Ba4Pd8As4Bi3Sb [No. 38] / MS-PBEl (remark: doubtful: it includes the strain energy of another functional's geometry) / E_f -0.8 eV per atom
ordered Mg0.75Zn0.25Se [No. 215], Te on the Se site, x_Te = 6.25% / r2SCAN+SOC / calculated maximum bandgap in the neighbourhood of the Fermi energy 2.514 eV / calculated occupied-unoccupied gap 2.514 eV